Calculated properties

compound  symmetry  case  functional  remark  result
a-InGaZnO (In:Ga:Zn = 1:1:4)  -  O atom (neighbours Zn at 1.93 Å (which has 4 O), Zn at 1.95 Å (4 O), Zn at 1.99 Å (4 O), Zn at 2.03 Å (3 O); 2.96 Å from the defect) at an O vacancy (charge 0; the missing O was bonded to 1 In, 1 Ga and 1 Zn; nearest metals In at 1.1 Å, Zn at 1.8 Å, Ga at 2.9 Å, Zn at 3.1 Å and Zn at 3.3 Å)  r²SCAN with a full core hole  such values missed their lab check; a learned potential made the glass  O K-edge absorption onset shift relative to the same atom without the defect -0.34 eV; centre-of-gravity shift of the O K-edge absorption spectrum with respect to the same atom in the defect-free cell -0.03 eV
gas-phase dissociative ionization e⁻ + Rh(hfac)(C2H4)2 → Rh(C2H4)2 + hfac⁺ (rearranged) + 2 e⁻  -  hfac: hexafluoroacetylacetonato  ωB97M-V//ωB97X-D3(BJ)  not checked against measurements  thermochemical onset at 0 K 13.98 eV
bare Rh(111) surface  -  Cl atom (bonded to Zr, and to Rh of the surface; one of 4 alike) of intact adsorbed ZrCl4, at a coverage of 1.01/nm²  r²SCAN+rVV10  -  Cl–Zr bond length 2.54 angstrom; Cl(adsorbate)-Rh(surface) bond distance 2.41 angstrom; z − z(top heavy atom of the adsorbate-free surface) 2.5 angstrom
vacancy on an O site in a stack of amorphous HfO2 with Ti3AlC(001) electrodes on both sides  -  9.2 angstrom from the electrode's outer atomic plane at interface no. 1, inside non-crystalline HfO2, bonding partners 4 Hf, 7.2×10¹³ per square centimetre  HSE06  one site in one model; includes a false magnetism of the electrode  charge state adopted at the electrode's Fermi energy 0.00 e; ΔN_Bader of the electrode due to the defect (positive for electrons gained) 0.04; shortest cross-vacancy Hf-Hf distance 3.25 angstrom
monoclinic HfO2  #14  v_O-La_Hf associate, charge -2, spin 1/2, on the O site with 3 Hf at a mean 2.08 Å, about C1 symmetry, nucleus: O with 4 Hf at 2.15 to 2.31 Å, 3.96 Å from the atom with the most spin  HSE06  -  isotropic ¹⁷O HFCC -7.78 MHz; axial component of the ¹⁷O hyperfine tensor, (A∥ − A_iso)/2 -1.94 MHz; electric quadrupole interaction constant eQV_zz/h of O-17 -0.86 MHz; nuclear quadrupole coupling asymmetry η 0.79; Voronoi spin population of the atom 0.026 electrons; s-orbital spin population in the atom's PAW sphere 0.001 electrons
otherwise H-saturated 4H-SiC(000-1)  -  reaction H2(g) + Cl* → H* + HCl(g) (exchange with a surface group; the two bonds swap partners) at a surface C atom, neighbouring C capped by H, 0.98 nm² simulation cell  HSE06-D3(BJ)//r²SCAN+rVV10 with a ωB97M-V cluster correction  not checked against measurements  adsorption energy prior to reaction, negative for binding -0.07 eV; E(separated products) − E(separated reactants) -0.68 eV; E(adsorbed products) − E(separated reactants), before desorption -0.86 eV; desorption energy of the gaseous product 0.17 eV
low quartz (SiO2)  -  Te_O center, spin state with total moment 1 μB for defect charge +3 and 2 μB for defect charge +2  DD-r²SCAN  it has rearranged away from the named sites; an unsure charge correction; the carrier changes its orbital on the way; one vibration describes it poorly; from an extrapolated curve; such barriers missed their lab check, and real ones can be far lower  classical activation energy for hole capture at charge +2, from the CC diagram 0.01 eV
amorphous In-Ga mixed oxide with a molar In-to-Ga ratio of 1:1  -  In atom (neighbours O at 2.06, 2.07, 2.10 and 2.12 Å; nearest metal Ga at 3.18 Å; 2.13 Å from the defect) at an O vacancy (charge +1; the missing O was bonded to 2 In and 1 Ga; nearest metals Ga at 2.0 Å, In at 2.1 Å, In at 2.2 Å, Ga at 3.7 Å and In at 3.7 Å)  HSE06 on r²SCAN geometries  not checked against measurements; a learned potential made the glass; this method's Ga and In couplings were 30 to 70% too small in two measured radicals; the isotropic part lacks core polarization; this form is never the stable one in HSE06  isotropic hyperfine interaction with the indium-115 nucleus 1002 MHz; ¹¹⁵In HFCC (smallest-magnitude principal component) 973 MHz; ¹¹⁵In hyperfine coupling tensor principal component (intermediate in magnitude) 978 MHz; largest-magnitude principal value of the ¹¹⁵In hyperfine tensor 1057 MHz
a-InGaZnO (In:Ga:Zn = 4:2:3)  -  O atom (bonded to 3 In and 1 Zn; 2.77 Å from the defect) at interstitial H (charge -1; as H on metal; nearest metals In at 1.9 Å, In at 1.9 Å, Zn at 3.5 Å, Zn at 3.5 Å and In at 3.6 Å)  LAK on r²SCAN geometries  such values missed their lab check; a learned potential made the glass; usually not the lowest form at this charge; includes a lasting rearrangement of the glass  ¹⁷O quadrupolar coupling constant C_Q 3.89 MHz
amorphous Si3N4 film surface with NH2 and NH site densities of 4.3 and 4.3 nm⁻², respectively  -  reaction N-H* + HfCp2Cl2 → N-Hf(C5H5)2Cl* + HCl (HfCp2Cl2 = dichlorobis(cyclopentadienyl)hafnium), cell footprint 1.16 nm², gas pressure set to 10 Pa  transition-state theory on optB88-vdW//r²SCAN+rVV10  r2SCAN+rVV10 missed its lab check on sticking probabilities; its edge-sharing tetrahedra may be unusually reactive; one patch of a glass that a learned potential made; the slab has a lower form  log10 of the reaction probability per surface collision at 250 °C -5.6
a-InGaZnO (In:Ga:Zn = 2:2:1)  -  Ga atom (neighbours O at 1.83, 1.93, 1.93, 2.00 and 2.09 Å; nearest metal In at 3.06 Å; 4.19 Å from the defect) at interstitial H (charge 0; as H on metal; nearest metals Zn at 1.7 Å, Ga at 1.9 Å, In at 2.9 Å, Ga at 3.1 Å and In at 3.1 Å)  HSE06 on r²SCAN geometries  a learned potential made the glass; the structure isn't a minimum in HSE06; this method's Ga and In couplings were 30 to 70% too small in two measured radicals; the isotropic part lacks core polarization; this form is never the stable one in HSE06  isotropic hyperfine parameter for ⁶⁹Ga -30.3 MHz; smallest-magnitude principal value of the ⁶⁹Ga hyperfine tensor -28.6 MHz; gallium-69 principal hyperfine parameter A of intermediate magnitude -31.0 MHz; gallium-69 principal hyperfine parameter A of largest magnitude -31.5 MHz
Si(110) with each topmost Si atom capped by a single H  -  gain peak (mostly the symmetric C-H stretch of CH3 bonded to Si) in the infrared difference spectrum (after less before, reacting groups only, field normal to the surface, 20 cm-1 line width) of the step Si-H* + SiMe3(NMe2) → Si-SiMe3* + HNMe2, computational cell 1.3 nm² in area  r²SCAN+rVV10  the product may have lower forms  harmonic frequency ω 3011 1/cm
Zn/W co-substituted rutile TiO2 (1 Zn and 1 W per 8 f.u., each replacing one Ti)  -  energetically preferred among sampled configurations, mechanically free, P1 structure  PBEsol  not checked against measurements; functionals give different space groups  lowest zone-center optical phonon frequency of the 24-atom cell without LO-TO splitting 19 1/cm; highest zone-centre optical phonon frequency in the 24-atom cell without LO-TO splitting 879 1/cm
gas-phase reaction BH3(OH2) → BH3 + H2O  -  -  PBE0-D3(BJ)  -  d(B-O) to the leaving ligand in the reactant 1.691 angstrom; cumulative Wiberg-Mayer bond order of the leaving ligand to the remaining fragment 0.56; relaxed bond stiffness (inverse compliance) of the bond being cleaved 99 N/m; QTAIM charge of the leaving ligand in the reactant 0.06 e; vertical bond dissociation energy, electronic energy only 111 kJ mol⁻¹
PtPb2  #140  r2SCAN-optimized geometry  PBEsol  -  ⟨vF⟩ 7.44 ×10⁵ m/s
Cu2O  Pn-3m  interstitial Ti  r²SCAN with HSE06 band edges  a lower state may be missing; spin-orbit coupling matters here, and is left out; less sure for a partly filled d or f shell; a charge may not be stable; an unsure finite-size correction  E(3+/2+) - E_VBM 0.28 eV; E_CBM - E(3+/2+) 1.75 eV
otherwise passivated Si(001)-(2×1):Cl surface  -  reaction CH3* + H* → CH4(g) (recombinative desorption) at the two atoms of one dimer (Si-CH3 and Ge-H), simulation box cross-sectional area: 2.36 nm2  r²SCAN+rVV10  its k-points omit Γ, so the gap may be too wide; the surface rearranged as it relaxed  vacuum-referenced highest occupied level of the unreacted slab -6.21 eV; slab LUMO energy relative to vacuum before the reaction step -4.36 eV
gas-phase reaction Ti(OtBu)4 + H2 → TiH(OtBu)3 + tBuOH  -  -  transition-state theory on PBE0-D3(BJ)  not checked against measurements; the saddle lies below the separated products  lg(k′/s⁻¹) at 200 °C and 100 Pa coreactant partial pressure, pseudo-first-order -12.3; lg(k′/s⁻¹) at 300 °C and 100 Pa coreactant partial pressure, pseudo-first-order -9.6; lg(k′/s⁻¹) at 400 °C and 100 Pa coreactant partial pressure, pseudo-first-order -7.6
amorphous Al2O3 surface bearing 7.2 OH groups per nm²  -  reaction OH* + triazole → C2H2N3* + H2O (triazole = 1,2,4-triazole), cell footprint 1.11 nm², gas pressure set to 10 Pa  transition-state theory on r²SCAN+rVV10  this method missed its lab check on sticking probabilities; a lower path may exist; one patch of a glass that a learned potential made; other bonds change too; the slab has a lower form  base-10 logarithm of the reverse rate coefficient in s⁻¹ at 250 °C 11.5; log10 of the reaction probability per surface collision at 250 °C -2.7
gas-phase reaction Hf(CH3O)3Cp + Si(NH2)4 → Hf(CH3O)3(NH2) + Si(NH2)3(cyclo[CHCHCHCHCH])  -  second reactant: a molecular model of an amino group; surface modeled: silicon nitride  ωB97M-V//ωB97X-D3(BJ)  not checked against measurements; another of the model's groups binds in the highest saddle, which may lie too low  relative enthalpy ΔH of the singlet TS in step 1 of 2 at 298 K (separated reactants as zero) 84.0 kJ mol⁻¹
surface reaction CNC(CH2)NC(ads) → CH2CNC(ads) + CN(ads) on CH-covered Ru(0001) (7.9 CH per nm²)  -  slab area 1.02 × 10⁻¹⁴ cm² per cell  r²SCAN+rVV10//rev-vdW-DF2  not checked against measurements; the layer rearranges into a lower form than its reference; the layer has a lower arrangement that the search missed  reaction energy E_rxn, non-interacting separate adsorbates 0.15 eV
amorphous InGaZnO4 of low density (5.24 g/cm³)  -  O atom (bonded to 1 In, 1 Ga and 1 Zn; 2.87 Å from the defect) at an O vacancy (charge +2; the missing O was bonded to 2 In, 1 Ga and 1 Zn; nearest metals Zn at 1.9 Å, Ga at 2.0 Å, In at 2.3 Å, In at 3.1 Å and In at 3.6 Å)  r²SCAN  such values missed their lab check; a learned potential made the glass; includes a lasting rearrangement of the glass  ¹⁷O quadrupolar coupling constant C_Q 4.69 MHz; asymmetry parameter of the nuclear quadrupole interaction 0.60
Ag(111)/Ru(0001) interface (fcc/hcp)  -  bottom-to-top order, 12:13 surface-cell match, maximum strain 1.6%, 16° twist between close-packed rows of successive crystals  RPBE  the same calculation in r2SCAN missed its lab check; an idealized interface  adhesion work of Ru atop Ag 1.76 J m-2
TiAl  #123  isolated [110] wire in vacuum, 0.47 nm in diameter,, indices of the four-atom cell, 3 atoms per repeat, as Al2Ti, 300 K, current along the wire  r²SCAN  not checked against measurements; the relaxation wasn't fully converged; magnetic here, unlike the bulk, perhaps spuriously; another spin state competes  G_ball 2.30 G₀; G_ballistic/A 1.04 ×10¹⁵ S/m²; ballistic conductance per area normalized to the bulk value 1.24; (σ/τ)/(σ/τ)_bulk at equal constant τ 1.57; majority-spin ballistic conductance fraction G_maj/(G_maj + G_min) 56 %
wz-AlN with Ge and compensating vacancies on 18.8% and 6.25% of the cation lattice sites, respectively  -  stress-free, Al36Ge9N48 SQS supercell, one configuration  LDA  not checked against measurements  a-axis length 3.099 angstrom; lattice parameter c 4.973 angstrom
PH2 adsorbed on Cu(111)  -  -  rev-vdW-DF2  -  nearest surface Cu distance from adsorbate P 2.24 angstrom; intra-adsorbate P–H bond length 1.42 angstrom
3C polytype of SiC (F-43m) with aluminum substituting for 6.25% of the carbon at a dopant density of 3.0×10²¹ cm⁻³  -  regularly spaced neutral dopants, constrained to the pristine r2SCAN cell, no SO coupling  TASK on r²SCAN geometries  not checked against measurements; its carriers are neither clearly free nor bound  total magnetic moment per dopant 0.93 μ_B; Al local moment 0.14 μ_B; mag. moment on the atoms bonded to Al 0.17 μ_B
film of HfO2 on SiO2-covered Si(110)  -  Si atom (bonded to 3 O at 1.61 to 1.67 Å and 1 Si at 2.31 Å; 1.3 Å from the defect's centre; 1.4 Å into the amorphous SiO2 from the SiO2/HfO2 interface nearest the channel's upper face) at an O vacancy (charge 0; 2.5 Å into the amorphous SiO2 from the Si/SiO2 interface at the channel's upper face) in a stack  PBEsol ΔSCF on HSE06 geometries  atoms' shifts narrowly missed their lab check; one small model of the interface; the frozen core made Si's shifts 12% too large in test molecules  Si 2p chemical shift relative to the same atom in the absence of the defect -0.60 eV; Si 2p ΔBE, initial-state part (with defect minus without, same atom) -0.24 eV; core-hole screening contribution to the Si 2p shift with respect to the same atom in the absence of the defect -0.36 eV
electron-impact ion-pair formation from gas-phase AsH2(SiH3) producing AsH2⁻ and SiH3⁺  -  -  PBE0-D3(BJ)//ωB97X-D3(BJ)  not checked against measurements  thermochemical onset at 0 K 9.78 eV
isolated system of one neutral lanthanum atom and one neutral gold atom  -  lowest-energy electronic solution found  scalar-relativistic r²SCAN  -  energy separation of the two lowest-lying electronic configurations found at an internuclear distance of 1.1 Å 0.77 eV; energy separation of the two lowest-lying electronic configurations found at an internuclear distance of 1.2 Å 0.96 eV; energy separation of the two lowest-lying electronic configurations found at an internuclear distance of 1.3 Å 0.95 eV; energy separation of the two lowest-lying electronic configurations found at an internuclear distance of 1.4 Å 0.88 eV; energy separation of the two lowest-lying electronic configurations found at an internuclear distance of 1.5 Å 0.69 eV; energy separation of the two lowest-lying electronic configurations found at an internuclear distance of 1.6 Å 0.49 eV
the gas-phase dissociative electron attachment e⁻ + CF3OCH3 → CF3OCH2⁻ (rearranged) + H  -  parent molecule: methyl trifluoromethyl ether  ωB97M-V//ωB97X-D3(BJ)  not checked against measurements  thermochemical onset at 0 K 2.06 eV
O-loss channel forming MoH2⁻ in DEA to gaseous Mo(O)H2  -  -  PBE0-D3(BJ)//ωB97X-D3(BJ)  not checked against measurements  thermochemical onset at 0 K 5.18 eV